YbAuSb (space group F-43m) by r2SCAN => formation energy -0.93 eV/atom
Ba2Cu3Pd (space group P6/mmm) by r2SCAN => formation energy -0.17 eV/atom
CuNi4O5 (space group C2/m) by r2SCAN => formation energy -1.07 eV/atom
H10Si7 (space group R3) by r2SCAN => formation energy 0.06 eV/atom
O7Se2Sr2 (space group P21/m) by r2SCANh => formation energy -1.90 eV/atom
AlCoSe2 (space group I-42d) by r2SCAN => formation energy -0.58 eV/atom
CoScI4F (space group P-42c) by r2SCAN+U => formation energy -1.46 eV/atom
β-silver(I) iodide (space group P63mc) by r2SCAN+D4 => formation energy -0.28 eV/atom; vs measured: formation enthalpy = -62 kJ/mol (hexagonal, 298 K)
CuIMnSe (space group Cc) by r2SCAN => formation energy -0.52 eV/atom
Co2CsO8P2 (space group I222) by r2SCAN => formation energy -2.00 eV/atom
ZnBeO2 (space group Pna21) by PBE => formation energy -2.05 eV/atom
B2O6Tl2Zr (space group P63) by r2SCAN+rVV10 => formation energy -2.47 eV/atom
Cl3MnPZn2 (space group Pmm2) by r2SCAN => formation energy -1.02 eV/atom
AlF6KRb2 (space group Fm-3m) by r2SCAN => formation energy -3.46 eV/atom
Fe2NSi3V3 (space group P63/mcm) by PBEsol => formation energy -0.78 eV/atom
CuK3O3 (space group Cmcm) by r2SCAN => formation energy -1.17 eV/atom
Al3La2Sc (space group P63/mmc) by r2SCAN => formation energy -0.46 eV/atom
ClCsF (space group I4/mcm) by r2SCAN => formation energy -1.93 eV/atom
Fe2Ge3Ti4 (space group Amm2) by PBE => formation energy -0.52 eV/atom
BaHI (barium hydride iodide) (space group P4/nmm) by r2SCAN+rVV10 => formation energy -1.47 eV/atom
V2Ni3Ge (space group P63/mmc) by r2SCAN => formation energy -0.28 eV/atom
FeKMn2S4 (space group P2/c) by r2SCAN => formation energy -1.06 eV/atom
FeCl3 (iron(III) chloride) (space group C2/m) by r2SCAN => formation energy -1.06 eV/atom; vs measured: FeCl3 (BiI3 type, R-3): formation enthalpy = -95.46 kcal/mol (298 K)
Cl6TaTl (space group P-3m1) by PBE => formation energy -1.33 eV/atom
Cu2MoSe4 (space group I-42m) by PBE => formation energy -0.36 eV/atom
WO3 (space group R3c) by r2SCAN+D4 => formation energy -2.33 eV/atom; vs measured: WO3 (yellow, P21/c): formation enthalpy = -2.177 eV/atom (298 K)
Li2PbF6 (lithium hexafluoroplumbate) (space group P-31m) by HSEsol => formation energy -2.52 eV/atom
Co3F12Mn (space group P-1) by HSE06 => formation energy -2.36 eV/atom
Ca2Ge3Zn (space group P6/mmm) by r2SCAN => formation energy -0.52 eV/atom
AcKO6Tc2 (space group P4/mmm) by r2SCAN+rVV10 => formation energy -2.40 eV/atom
GaHg3Ti5 (space group P63/mcm) by PBE => formation energy -0.09 eV/atom
LuMnSi2 (space group I41/amd) by r2SCAN => formation energy -0.59 eV/atom